First-principles data

PBEsol on HSE06 geometries gives the C_O–F_O complex in bixbyite In₂O₃ (charge 0, spin 1/2, about C1 symmetry, nucleus: In with 1 C at 2.11 Å and 4 O at 2.14 to 2.28 Å, 2.11 Å from the atom with the most spin) (remark: this charge is never the stable one) an indium-115 quadrupole coupling constant eQV_zz/h of -419 MHz and a site spin magnetisation (Voronoi-cell integration) of 0.007 electrons.